Simulation summary

When CsTeSe3 (P21/c) is calculated with r2SCAN+rVV10, the G-modulus is 9 GPa and the Young's modulus is 23 GPa.
When CdPSbSn (Cc) is calculated with HSEsol, the average volume per atom is 28.8 Å³/atom.
We ran HSE06 hybrid DFT on Ag2HgSe2SiTe2 (C2) and found that its average volume per atom is 28.7 Å³/atom.
When Al2WZn (I4/mmm) is calculated with r2SCAN, from the Fermi surface, the directionally averaged Drude plasma energy is 2.34 eV.